Calculated properties

1. rhombohedral aluminum(III) oxide in R-3c, corundum structure, equibiaxial tensile strain in the (11-20) plane, out-of-plane stress relaxed: DFT-r2SCAN (remark: past the first instability in r2SCAN) minimum phonon frequency over q-points commensurate with a small supercell at a biaxial strain of 10% (excluding acoustic modes at Γ, imaginary given as negative) -1.37 THz
2. FE PbTiO3 (tetragonal, P4mm, (001) orientation) between the Co-terminated faces of two CoAl(001) electrodes shorted together, 17 cation layers, TiO2-terminated, CsCl-type CoAl strained to match the film, abrupt interfaces, single domain: r2SCAN+rVV10 (remark: this method missed its lab check; carriers spilled into the film in r2SCAN+rVV10, so barriers and fields reflect a pinned band edge, not the interface; includes any change in the interface's bonding) electron barrier change ΔΦn upon polarization switching (away from the electrode minus toward it) 1.23 eV, electron barrier change ΔΦn upon switching, scaled to the thick-film limit (polarization away from the electrode minus toward it) 1.56 eV, effective screening length 0.075 Å
3. Cl-covered Si0.5Ge0.5(001)-2×1, strained to the lattice of Si (−2.0%), reaction H2(g) + Cl* → H* + HCl(g) (exchange with a surface group; the two bonds swap partners) at a surface Si atom, 2.36 nm² cell: rev-vdW-DF2//r2SCAN+rVV10 (remark: not checked against measurements; one random arrangement of the alloy) ΔE‡ (from the adsorbed state) 1.90 eV, transition-state energy relative to the separated reactants 1.86 eV, reverse activation barrier measured from the adsorbed final state 1.28 eV
4. gas-phase reaction Nb(NtBu)(NEt2)3 + NH3 → Nb(NtBu)(NH2)(NEt2)2 + HNEt2: ωB97M-V//PBE0-D3(BJ) (remark: not checked against measurements) heat of reaction at 298 K (ΔH, negative if exothermic) 6.8 kJ mol⁻¹, Gibbs energy change on reaction at 298 K and 1 bar -6 kJ mol⁻¹, Gibbs energy change on reaction at 500 K and 1 bar -18 kJ mol⁻¹, Gibbs energy change on reaction at 700 K and 1 bar -30 kJ mol⁻¹